r²SCAN+rVV10 run on F-covered Ru(101̄0) (1.1 F atoms per nm² on the terrace), etch step *RuO3 + *F → RuO3F(g) (the Ru is an adatom, and takes F from the terrace), A = 0.92 nm² per surface cell (remark: not checked against measurements; its electronic state is in doubt; r2SCAN+rVV10's magnetism here may be an artefact) finished: reverse activation energy from the adsorbed products = 0.29 eV
optB86b-vdW on r²SCAN geometries run on MoN (space group Pnma), Sn on N's site (remark: not checked against measurements; the perfect host can distort, which makes this less sure) finished: E_sol(Sn) vs. bulk Sn and N₂ = 9.13 eV
rev-vdW-DF2 run on Ni(C₂H₄)Cl on Al-terminated NiAl(100) finished: d(C–C) in the adsorbate = 1.56 Å, Ni-Cl bond length of the adsorbed species = 2.34 Å
HSE06 run on hexagonal La₂O₃, Si substituting for La next to Ge substituting for La, charge -1, spin 1/2, about C1 symmetry, nucleus: La with 7 O at 2.32 to 2.75 Å, 3.86 Å from the atom with the most spin (remark: this charge is never the stable one) finished: spin-up minus spin-down electron count in the atom's Voronoi cell = 0.004 electrons, l = 1 component of the spin population in the atom's PAW sphere = 0.001 electrons, d-orbital spin population in the atom's PAW sphere = 0.003 electrons, Nf↑ − Nf↓ in the atom's PAW sphere = 0.001 electrons
rev-vdW-DF2 run on adlayer of CH₃CH(CH₂)CH₃ on the Al termination of Ni₂Al₃(101̄1), lateral cell area: 1.21 nm² (remark: the surface itself rearranges; a forced packing, past saturation) finished: φ (coverage 7.4 nm⁻²) = 3.64 eV, mean Bader charge per adsorbate at 7.4 per nm² = -0.75 e
r²SCAN+rVV10 on rescaled rev-vdW-DF2 geometries run on S in place of one N atom 2.4 Å below the N-terminated ε-TaN(10-11) surface (remark: the same calculation in rev-vdW-DF2 missed its lab check on pure metals) finished: substitution energy (S taken from gaseous H2S minus H2, N returned to gaseous NH3 minus 3/2 H2) = 2.72 eV, E_segr from a like site at 4.8 Å depth to this site (negative if exothermic) = -0.18 eV
transition-state theory with Eckart tunneling on ωB97M-V//ωB97X-D3(BJ) run on protonolysis reaction VCl₄(g) + H₂O₂(g) → V(OOH)Cl₃(g) + HCl(g) (remark: this method missed its lab check on rates) finished: log10 k_HPL at 100 °C (k in cm³/molecule/s) = -17.7, log10 k_HPL at 200 °C (k in cm³/molecule/s) = -16.9, log10 k_HPL at 300 °C (k in cm³/molecule/s) = -16.4, log10 k_HPL at 400 °C (k in cm³/molecule/s) = -16.0
ωB97X-D3(BJ) run on gaseous MoCl5(OSiMe3)⁻, doublet, anion of: pentachloro(trimethylsiloxo)molybdenum finished: net Hirshfeld charge on the Mo atom = 0.69 e, lowest Hirshfeld (stockholder) charge at any one chlorine centre = -0.31 e, Hirshfeld charge of the most positive chlorine atom = -0.27 e, Hirshfeld group charge on the trimethylsiloxy ligand = -0.20 e, spin population (Hirshfeld) of the molybdenum atom = 0.81, lowest Hirshfeld spin population (Nα − Nβ) on one Cl atom = -0.01
HSE06 on r²SCAN geometries run on amorphous oxide of In and Zn in the atomic ratio 5:1, In atom (bonded to 5 O and 1 H; to 6 O without the defect; 2.01 Å from the defect) at an O vacancy holding one H (charge +1; as H on metal; the missing O was bonded to 3 In and 1 Zn; nearest metals In at 1.8 Å, In at 2.0 Å, Zn at 2.2 Å, In at 2.4 Å and In at 3.4 Å) (remark: such values missed their lab check, which had only other elements; a learned potential made the glass; includes a lasting rearrangement of the glass) finished: ¹¹⁵In quadrupole coupling C_Q (eQV_zz/h) = 303 MHz
LAK on r²SCAN geometries run on amorphous oxide of In and Zn in the atomic ratio 1:1, Zn atom (bonded to 4 O; 3.48 Å from the defect) at an O vacancy (charge 0; the missing O was bonded to 1 In and 2 Zn; nearest metals Zn at 1.4 Å, Zn at 1.7 Å, In at 1.9 Å, Zn at 3.4 Å and Zn at 3.5 Å) (remark: such values missed their lab check; a learned potential made the glass) finished: ⁶⁷Zn quadrupole coupling constant (C_Q) = 21.7 MHz
ωB97X-D3(BJ) run on gaseous Cr(CO)4(NMe3), name: tetracarbonyl(trimethylamine)chromium finished: distance from the Cr centre to the nearest ligand C atom = 1.827 Å, longest Cr–C distance from the central atom to a ligand = 1.897 Å, Cr–N distance = 2.167 Å, smallest ∠(C–Cr–C) = 86 degrees, max. bond angle C-Cr-C = 170 degrees, min ∠C-Cr-N = 95 degrees
HSE06 on r²SCAN geometries run on In-Ga-Zn oxide (amorphous, 1:4:1 metal atomic ratio), O atom (bonded to 1 In and 2 Ga; 3.24 Å from the defect) at an O vacancy (charge 0; the missing O was bonded to 2 Ga and 1 Zn; nearest metals Ga at 1.5 Å, Ga at 1.6 Å, Zn at 2.2 Å, Zn at 3.6 Å and Zn at 3.6 Å) (remark: such values missed their lab check; a learned potential made the glass) finished: ¹⁷O quadrupolar coupling constant C_Q = 5.93 MHz
r²SCAN+rVV10 run on adsorption structure of Si₂H₆ on bare, non-hydroxylated β-Si₃N₄(0001), molecular adsorption, coverage 0.67 nm⁻² (remark: the surface is metastable, as it has a lower form; at best metastable, as a reacted form is lower in r2SCAN+rVV10) finished: slab deformation energy = 0.17 eV, adsorbate distortion energy = 0.22 eV, interaction energy of the strained adsorbate and surface in the distortion/interaction analysis = -1.55 eV, change in nonlocal dispersion energy on adsorption = -0.30 eV
r²SCAN+rVV10//rev-vdW-DF2 run on reaction Cu(acac)2(g) + 3/2 O2(g) → Cu(s) + 2 CH3C(O)CHO(g) + 2 CH2CO(g) + H2O(g), acac: acetylacetonate (remark: this method missed its lab check, putting depositions too far uphill) finished: ZPE-uncorrected reaction energy (electronic energies only) = -0.74 eV, ΔrG at 200 °C, pi = 1 bar for every gas = -3.27 eV, ΔrG at 300 °C, pi = 1 bar for every gas = -3.73 eV, ΔrG at 400 °C, pi = 1 bar for every gas = -4.19 eV
RPBE on r²SCAN geometries run on WSi₂ (space group I4/mmm), Ge at an interstitial site (remark: not checked against measurements; may not be converged with the cell's size; it pushes an atom of Si off its site) finished: dissolution energy of Ge, referenced to bulk Ge = 6.67 eV
HSE06 run on Si vacancy near the Al₂O₃/Si(001) interface, 8.6 Å into the Si from interface 2, the lower (001) face of Si against Al2O3, at a site bonded to 4 Si (remark: one site in one model; this method missed its lab check) finished: A_iso(29Si) of the atom with the highest spin population, q = -1 = -312.7 MHz
LAK on r²SCAN geometries run on Ge (Fd-3m) doped with 0.781 at.% substitutional Se (3.4×10²⁰ cm⁻³), neutral dopants in a periodic supercell, undoped r2SCAN lattice parameters, without SOC, CBM taken at L (remark: not checked against measurements; its carriers are neither clearly free nor bound) finished: Γ-valley energy relative to the conduction band minimum in the undoped host = 0.032 eV, dopant-induced change in the offset of the zone-center conduction valley from the band edge = -0.018 eV, EΔ − E_CBM (undoped, valley at k = 0.81 kX) = 0.300 eV, (EΔ − Ec)_doped − (EΔ − Ec)_undoped for the conduction valley at k = 0.81 ΓX = 0.065 eV
RPBE on rescaled r²SCAN geometries run on TiSi2 (space group Fddd), free-standing 0.87 nm thick (111) film, with a the shortest axis and c the longest, 14 atomic layers, both faces Si-terminated and cut 0.28 Å above the next Si layer, with 4.4 H atoms/nm² adsorbed in an ordered layer on the top face, 300 K, current along [10-1] (remark: not checked against measurements) finished: ballistic-limit G/W (chemical potential shift Δμ = -0.2 eV) = 4.50 G₀/nm, ballistic-limit G/W (chemical potential shift Δμ = -0.1 eV) = 3.97 G₀/nm, ballistic-limit G/W (chemical potential shift Δμ = +0.1 eV) = 3.76 G₀/nm, ballistic-limit G/W (chemical potential shift Δμ = +0.2 eV) = 3.42 G₀/nm
optB88-vdW//rev-vdW-DF2 run on loss of one F atom from adsorbed CF₃CO to the Rh(100) surface, leaving CF₂CO* and F* (remark: the same calculation in rev-vdW-DF2 missed its lab check) finished: Ea from the adsorbed reactant = 1.08 eV
HSE06 run on H_i near the SiO₂/Si(001) interface, biaxially compressed by 1.5%, site in a-SiO₂ at 1.4 Å from interface no. 1, bound to 1 Si in the +1 state and to 1 O in the -1 state (remark: one site in one model; one charge is only metastable; its rebonding leaves an atom further out short of a bond; the H stays a proton, with its electrons on the stack's own atoms; this method missed its lab check) finished: thermodynamic charge-state transition energy (+1/0) from the top of the silicon valence band = 1.46 eV, (+1/0) charge transition level below the CBM of Si = -0.51 eV, (+1/0) charge transition level above the VBM of amorphous SiO₂ = 5.08 eV, trap depth below the conduction band of amorphous SiO₂, +1/0 transition = 2.39 eV, thermodynamic charge-state transition energy (+1/-1) from the top of the silicon valence band = 1.27 eV, (+1/-1) charge transition level below the CBM of Si = -0.32 eV
r²SCAN+rVV10 on r²SCAN geometries run on an extra La atom in amorphous Al3O3N, Fermi level at mid-gap (remark: not checked against measurements; a learned potential made the glass) finished: charge state with the lowest formation energy = 3 e
r²SCAN with a full core hole run on amorphous oxide of Ga and Zn in the atomic ratio 1:1, O atom (neighbours Ga at 1.85 Å (which has 4 O), Ga at 1.88 Å (4 O), Ga at 1.91 Å (4 O)), quenched sample no. 7, free of defects, convolved with a 1 eV broadening function, energies calibrated on the observed peak of ZnO (remark: such values missed their lab check; a learned potential made the glass) finished: oxygen K-edge XAS onset (0.25 Mb cross-section threshold) = 533.33 eV, spectral centroid Ec of the oxygen K-edge absorption in the range 528 to 548 eV = 538.68 eV, E_peak (O K-edge XAS, peak 1 of 3) = 535.8 eV, energy of the 2nd of 3 maxima in the oxygen K-edge X-ray absorption spectrum = 537.6 eV, O K-edge photoabsorption peak location (no. 3 of 3) = 543.4 eV
PBEsol on r²SCAN geometries run on initially clean Mo(110) surface with Br at a coverage of 1.2 × 10¹⁴ cm⁻², recoil ejection of Br from the surface, 0.84 nm² slab at 0 K, outermost Br launched along the outward normal, 3 bonds to substrate Mo (remark: the same calculation in r2SCAN missed its lab check on differences between elements' cohesive energies) finished: energy to remove a neutral Br atom to infinity without relaxation = 4.38 eV
LAK on r²SCAN geometries run on In-Ga-Zn oxide (amorphous, 1:1:4 metal atomic ratio), Zn atom (bonded to 4 O; 3.73 Å from the defect) at an O vacancy with one H 4.2 Å away (charge -1; as H on metal; the missing O was bonded to 4 Zn; the metals nearest to the vacant site are Zn at 1.5 Å, Zn at 1.7 Å, In at 2.1 Å, Zn at 2.7 Å and Zn at 3.3 Å) (remark: such values missed their lab check; a learned potential made the glass; it may ionize in a larger cell; metals trap two of the electrons, and in HSE06 such forms are almost never as stable as charge +1) finished: ⁶⁷Zn quadrupole coupling constant (C_Q) = -20.9 MHz
RPBE//rev-vdW-DF2 run on loss of one O atom from adsorbed CHC(O)O to the Ir(100) surface, leaving CHCO* and O* (remark: no saddle was found on the path) finished: E_max(proposed path) − E(adsorbed reactant) = 0.56 eV
HSE06 run on interstitial carbon near the 4H-SiC(11̄00)/SiO₂ interface, 0.9 Å into the 4H-SiC from interface 1, bonded to 3 C at charge +2, bonded to 3 C + 1 Si at charge -2 (remark: one site in one model; shallow levels aren't counted; includes a wider rearrangement of the stack; the defect moves or rebonds away from this site) finished: stable charge state in the p-type limit (EF at the top of the 4H-SiC valence band) = 2 e, thermodynamically stable charge state with the Fermi level at the 4H-SiC CBM = -1 e
HSE06 run on V_O–2H complex near the interface of a-SiO₂ on a-InGaZnO₄, at a depth of 3.1 Å in amorphous InGaZnO₄ from interface 2 (remark: one site in one model; a lower structure may be missing; the passivant doesn't stay bonded at the defect; an unsure charge correction; not checked against measurements) finished: binding energy relative to 2 separated H interstitials 6.0 Å deep in amorphous InGaZnO₄ (positive for binding), with the Fermi level at the a-InGaZnO₄ VBM = -0.72 eV, Eb (positive = bound) vs. 2 isolated interstitial H atoms 6.0 Å into a-InGaZnO₄, EF at midgap of a-InGaZnO₄ = -0.72 eV
LAK on r²SCAN geometries run on In-Ga-Zn oxide (amorphous, 2:1:1 metal atomic ratio), Zn atom (bonded to 4 O at 1.91 to 2.12 Å), non-defective cell, melt-quench realization 8 (remark: such values missed their lab check; a learned potential made the glass; the sign means little, as η is near 1) finished: ⁶⁷Zn quadrupole coupling constant (C_Q) = -22.6 MHz
LAK on r²SCAN geometries run on amorphous oxide of Ga and Zn in the atomic ratio 1:5, O atom (bonded to 4 Zn at 1.94 to 2.12 Å), non-defective cell, melt-quench realization 6 (remark: such values missed their lab check; a learned potential made the glass; the sign means little, as η is near 1) finished: ¹⁷O quadrupolar coupling constant C_Q = 1.29 MHz
DD-PBE0 + transition-state theory with r²SCAN prefactors run on V_O defect in amorphous In-La oxide, In/La = 5/1, per-site values, averaged (remark: a learned potential made the glass; not checked against measurements) finished: base-10 logarithm of the transition-state-theory rate (per second) for the lowest-barrier vacancy hop, q = +2, 400 °C = 9.9
HSE06 run on 2H-AlN, Sc substituting for Al next to O substituting for N, charge 0, spin 1/2, about C1 symmetry, nucleus: N with 4 Al at 1.87 to 1.90 Å, 3.57 Å from the atom with the most spin finished: isotropic part of the nitrogen-14 hyperfine tensor = 32.5 MHz, axial part b of the ¹⁴N hyperfine interaction (A∥ = a_iso + 2b) = 2.24 MHz, spin-up minus spin-down electron count in the atom's Voronoi cell = 0.060 electrons, l = 0 projected spin population in the atom's PAW sphere = 0.010 electrons, l = 1 component of the spin population in the atom's PAW sphere = 0.028 electrons
HSE06 on r²SCAN geometries run on In-Ga-Zn oxide (amorphous, 3:2:1 metal atomic ratio), Zn atom (bonded to 4 O; 3.18 Å from the defect) at an O vacancy with two H 2.1 and 4.1 Å away (charge +2; as one H on metal and a hydroxyl; the missing O was bonded to 1 In and 2 Ga; the metals nearest to the vacant site are Ga at 2.4 Å, In at 2.5 Å, Ga at 2.6 Å, In at 3.2 Å and In at 3.3 Å) (remark: such values missed their lab check; a learned potential made the glass) finished: ⁶⁷Zn quadrupole coupling constant (C_Q) = 18.3 MHz